PET-OMat-S (machine-learned potential) predicts that MgAu2In in #225 has a shear modulus (Hill average) of 16.14 GPa, a Young's modulus (Hill average) of 45.43 GPa, an elastic constant C11 of 90.84 GPa, an elastic constant C12 of 76.95 GPa, an elastic constant C44 of 28.07 GPa and a Poisson's ratio (Hill average) of 0.407.